First-principles data

Calculations on RbEu3F10 [Fm-3m] with r²SCAN and HSE06 yield an ε_s of 9.5.
With r²SCAN+SOC, we obtain for CB electrons in BaCu2Se2 [I4/mmm] (remark: The undoped crystal's own electrons and holes change the coefficient by 10 μV/K or more up to 10¹⁸ per cm³ at 600 K and up to 10¹⁹ at 900 K, and the second set's often at heavier doping and lower temperature too. Those values hang on the gap, and on giving electrons and holes the same relaxation time. r2SCAN usually makes a gap too narrow. HSE06 gives these bands a gap of 1.16 eV) a thermopower at 300 K for a doping level of 1e+18 cm⁻³ of -419 μV K⁻¹, a thermopower at 300 K for a doping level of 1e+19 cm⁻³ of -232 μV K⁻¹, a thermopower at 300 K for a doping level of 1e+20 cm⁻³ of -90 μV K⁻¹ and a thermopower at 300 K for a doping level of 1e+21 cm⁻³ of -21 μV K⁻¹.
With r2SCAN, we obtain for wurtz-kesterite Li2ZnSnSe4 a highest electromechanical coupling k² in the thickness-shear mode of 1.1 %, a largest effective transverse piezoelectric coefficient of a clamped film of 0.17 C/m2 and a largest piezoelectric energy harvesting (PEH) figure of merit of 0.4 GPa.
Calculations on YMoB4 [Pbam] (at a temperature of 600 K) with r2SCAN yield an a-axis lattice thermal conductivity of a single 100 nm grain of 10 W/m-K, a lattice thermal conductivity κ_L of an individual 100 nm crystallite along the b axis of 8.5 W/m-K and a lattice contribution to the thermal conductivity along c within one grain of size 100 nm of 9.2 W/m-K.
With HSE06+SOC, we obtain for holes in Sr2MgP2 [Cmc21] a thermopower at 600 K for a doping level of 1e+18 cm⁻³ of 637 μV K⁻¹, a thermopower at 600 K for a doping level of 1e+19 cm⁻³ of 440 μV K⁻¹, a thermopower at 600 K for a doping level of 1e+20 cm⁻³ of 256 μV K⁻¹ and a thermopower at 600 K for a doping level of 1e+21 cm⁻³ of 109 μV K⁻¹.
With r²SCAN+SOC, we obtain for electrons in defect chalcopyrite HgGa2Se4 [I-4] a maximum power factor divided by relaxation time at 300 K of 1.6 ×10¹⁰ W/(m K² s), a maximum power factor divided by relaxation time at 600 K of 5.5 ×10¹⁰ W/(m K² s) and a maximum power factor divided by relaxation time at 900 K of 14 ×10¹⁰ W/(m K² s).
Calculations on BaZnS2 [Pnma] with r²SCAN+rVV10 and r²SCAN yield a strongest infrared line wavenumber of 169 cm-1, an IR intensity of the most intense mode of 471 km/mol, a total integrated IR intensity of 1266 km/mol and a max. polar LO freq. of 370 cm-1.
Calculations on SrTiO3 [P21/m] (at a temperature of 300 K) with r2SCAN yield an a-axis lattice thermal conductivity of a single 100 nm grain of 3.1 W/m-K, a lattice thermal conductivity κ_L of an individual 100 nm crystallite along the b axis of 5.7 W/m-K and a lattice contribution to the thermal conductivity along c within one grain of size 100 nm of 2.3 W/m-K.
With r2SCAN, we obtain for ordered CuIn0.5Ga0.5S2 [I-4] a vibrational free energy F_vib at T = 50 K of 37 meV per atom, a vibrational free energy F_vib at T = 100 K of 33 meV per atom, a vibrational free energy F_vib at T = 200 K of 16 meV per atom, a vibrational free energy F_vib at T = 298 K of -12 meV per atom, a vibrational free energy F_vib at T = 600 K of -138 meV per atom and a vibrational free energy F_vib at T = 1000 K of -365 meV per atom.
Calculations on weberite-type Ba2U2O7 with r²SCAN+U and HSE06 yield an ε_s of 19.1.
Calculations on CB electrons in PNF2 [Cmc21] with HSE06+SOC yield a thermopower at 600 K for a doping level of 1e+18 cm⁻³ of -557 μV K⁻¹, a thermopower at 600 K for a doping level of 1e+19 cm⁻³ of -363 μV K⁻¹, a thermopower at 600 K for a doping level of 1e+20 cm⁻³ of -206 μV K⁻¹ and a thermopower at 600 K for a doping level of 1e+21 cm⁻³ of -131 μV K⁻¹.
Calculations on double perovskite Ba2HoSbO6 with r2SCAN yield a mean polar LO phonon energy of 56 meV.
With r²SCAN+rVV10, we obtain for AgAlGeSe4 [I-4] (at a temperature of 300 K) a frequency below which phonons contribute 50% of κ_L of 26 cm-1 and a frequency below which phonons contribute 90% of κ_L of 71 cm-1.
Calculations on IrSbS4 [C2/m] with r²SCAN+rVV10 and r²SCAN yield a strongest infrared line wavenumber of 253 cm-1, an IR intensity of the most intense mode of 376 km/mol, a total integrated IR intensity of 1001 km/mol and a max. polar LO freq. of 365 cm-1.
Calculations on CrF5 [Pbcm] with r²SCAN+U+rVV10 and HSE06 yield a high-frequency dielectric constant of 2.53, an ionic dielectric constant ε_ion of 2.61, an optical index n of 1.59, a linear birefringence of 0.040, a sub-bandgap reflectance of 0.052 and an α_e of 6.21 Å³ per formula unit.
Calculations on Zn2Sc2O5 [R3m] with r2SCAN yield an ε_s of 15.8.
Calculations on positive charge carriers (holes) in B20 PtAl [P213] with HSE06+SOC yield a thermopower at 900 K for a doping level of 1e+18 cm⁻³ of 38 μV K⁻¹, a thermopower at 900 K for a doping level of 1e+19 cm⁻³ of 38 μV K⁻¹, a thermopower at 900 K for a doping level of 1e+20 cm⁻³ of 40 μV K⁻¹ and a thermopower at 900 K for a doping level of 1e+21 cm⁻³ of 51 μV K⁻¹.
Calculations on positive charge carriers (holes) in Na5Y4Si4O16F [I-4] with HSE06+SOC (remark: The holes are so heavy that they may hop rather than move in bands, which the calculation assumes) yield a thermopower at 900 K for a doping level of 1e+18 cm⁻³ of 867 μV K⁻¹, a thermopower at 900 K for a doping level of 1e+19 cm⁻³ of 668 μV K⁻¹, a thermopower at 900 K for a doping level of 1e+20 cm⁻³ of 470 μV K⁻¹ and a thermopower at 900 K for a doping level of 1e+21 cm⁻³ of 271 μV K⁻¹.
Calculations on InPSe2S2 [C2] with r²SCAN+rVV10 and r²SCAN yield a single-crystal elastic constant C11 of 34.6 GPa, a single-crystal elastic constant C12 of 24.9 GPa, a single-crystal elastic constant C13 of 10.3 GPa, a single-crystal elastic constant C22 of 36.7 GPa, a single-crystal elastic constant C23 of 21.6 GPa and a single-crystal elastic constant C33 of 44.3 GPa.
Calculations on Na2CoS2 [Ibam] with r2SCAN yield a sodium phonon band centre of 147 cm-1, a cobalt phonon band centre of 172 cm-1 and a sulfur phonon band centre of 211 cm-1.
Calculations on NiGa2O4 [P4122] with r²SCAN+U yield a volume of 10.1 Å³ per atom.
With r²SCAN+U, we obtain for VAs2O7 [P21] (remark: without LO-TO splitting) a maximum zone-center phonon frequency (no LO-TO splitting) of 982 cm-1.
Calculations on SrBr2·H2O [Pnma] with r2SCAN yield a strontium phonon band centre of 98 cm-1, an oxygen phonon band centre of 394 cm-1, a hydrogen phonon band centre of 1625 cm-1 and a bromine phonon band centre of 89 cm-1.
Calculations on Sr2CrO3Br [P4/nmm] (at a temperature of 300 K) with r²SCAN+U+rVV10 yield a phononic part of the thermal conductivity of 4.3 W/m-K, a lattice thermal conductivity without isotope scattering of 4.3 W/m-K, a lattice thermal conductivity of a polycrystal with 100 nm grains of 3.1 W/m-K, a lattice thermal diffusivity (D_lat) of 2.0 mm²/s, a C_V/V of 2.14 MJ/(m³ K) and a heat-capacity-weighted anharmonic linewidth-to-frequency ratio in percent of 2.2.